K3Tl2InI6 in Cm by DFT-HSE06 → formation energy -1.19 eV per atom
BaSrAuBi in F-43m by DFT-r2SCAN → formation energy -1.00 eV per atom
AlZr3 in P-6m2 by MS-PBEl → formation energy -0.11 eV per atom
Ti2S in P63/mmc by DFT-r2SCAN → formation energy -1.11 eV per atom